Simulation summary

Compound & Case & Functional & Remark & Result \\
\hline
interstitial O segregated to the RuAl(110)/TiN(111) interface with N termination of the TiN & one solute per 1.64 nm² of interface, lattice-matched at 13:21 surface cells with a 11.3° twist, mismatch strain of 1.7% and -1.2% taken up by TiN & PBEsol & not checked against measurements; an idealized interface, with no sites tried inside the TiN & segregation energy of the most favorable segregation site, with respect to an interstitial site in bulk RuAl (negative for binding) -0.55 eV \\
interstitial N at the metastable form of the coincidence interface of RuAl(110) with O-terminated α-quartz SiO2(0001) & one solute atom per 1.26 nm², matched at 10:6 surface cells, rotated by 0°, SiO2 strained by 1.1% and -1% & PBEsol & not checked against measurements; an idealized interface, with no sites tried inside the SiO2; the partner has distorted; the clean interface may be only metastable; the interface was relaxed in a higher electronic state & segregation energy of the most favorable segregation site, with respect to an interstitial site in bulk RuAl (negative for binding) -1.71 eV \\
RuAl (CsCl prototype), Σ5 (310)[001] symmetric tilt grain boundary, interstitial B & solute coverage of one atom per 0.84 nm² & r2SCAN & not checked against measurements & segregation energy of the most favorable segregation site, with respect to an interstitial site in bulk RuAl (negative for binding) -1.36 eV \\
H (interstitial) at the (110) RuAl // (0001) Ti coincidence interface & minimum-energy interstitial site, Γ = 1/(1.26 nm²), surface cells 10:18, twist θ = 5.3°, strain ε(Ti) = -2.2% and -4.2% & r2SCAN & not checked against measurements; an idealized interface, with no sites tried inside the Ti & segregation energy, E_seg, with the solute at an interstitial site in bulk RuAl as reference (negative for attraction) -0.84 eV \\